Calculated properties

a Si dangling bond (backed by two O and one Si) near the interface of SiO2 on Si(110) (1.4 Å into the amorphous SiO2 from interface 1, total charge 0, reaction: among the atoms of Si• + H2S, a step that breaks S-H and forms Si-H) was studied in HISS (remark: one path at one site in one model; the reactants have a lower arrangement; not checked against measurements), where its initial-state energy, EIS, with the lone neutral dangling bond and H2S in the gas phase as the energy zero equals 0.70 eV.